| formula | symmetry | system | theory | result |
|---|---|---|---|---|
| Mo2ZnC | R3m, #160 | - | PET-OMAD-S (machine-learned potential) | formation energy -0.06 eV per atom |
| K3Ag2AuAs2 | C2/m | - | r2SCAN meta-GGA | shortest distance from As to its first shell of neighbours 2.518 Å; longest distance from As to its first shell of neighbours 2.557 Å |
| Au3Cu7 | C2/m | +2.4% uniaxial strain along [100], other dimensions held | r2SCAN meta-GGA | density of states within about 0.2 eV of the Fermi level 0.279 states/eV per atom; uniaxial stress, positive in tension 4.908 GPa |
| Hf2TaGe6 | C222, #21 | - | HSE06 hybrid DFT | volume 17.0 Å³ per atom |
| TiRuNi3Al3 | Amm2, #38 | +1.6% uniaxial strain parallel to [100] | r²SCAN+rVV10 | density of states within about 0.2 eV of the Fermi level 0.590 states/eV per atom |
| YAuO2 | P63/mmc, #194 | +1% equibiaxial strain in (0001) | GLLB-SC | calculated band gap 4.92 eV |
| PbTa2O6 | P4/mmm, #123 | - | optB88-vdW | elastic constant C33 377.2 GPa; elastic constant C44 55.85 GPa; Poisson's ratio (Hill average) 0.316; longitudinal speed of sound in a polycrystal 6.195 km/s; transverse speed of sound in a polycrystal 3.212 km/s; elastic Debye temperature 443.3 K |
| Cd2SnSTeSe | Cmcm | - | DFT (PBEsol) | volume 24.3 Å³ per atom |
| TaTiRh2 | P4/mmm, #123 | - | r2SCAN meta-GGA | density of states within about 0.2 eV of the Fermi level 1.030 states/eV per atom; mean Fermi velocity 4.277 10⁵ m/s |
| VCr7 | I4/mmm, #139 | at p = 6 GPa | HISS | calculated band gap 0.00 eV |
| Nb6MoRu | Pmmm, #47 | - | r2SCAN meta-GGA | volume 17.1 Å³ per atom |
| C18H12 | C2/c, #15 | at p = 0.5 GPa | r²SCAN+D3(BJ) | hole mass (harmonic mean over directions) 1.769 m_e |
| ordered AlP0.5Sb0.5 | P3m1, #156 | - | PET-MAD-S 1.6 (machine-learned potential) | volume 24.8 Å³ per atom |
| BaBe2MgB2O6F2 | P-3, #147 | - | HSE06 hybrid DFT | calculated smallest direct gap 8.156 eV |
| ScTaN2O | Fmmm, #69 | - | DD-RSH-CAM | calculated band gap 1.69 eV |
| Zn2HgO3 | C2/m, #12 | - | r2SCAN meta-GGA | density of states within about 0.4 eV of the Fermi level 0.145 states/eV per atom |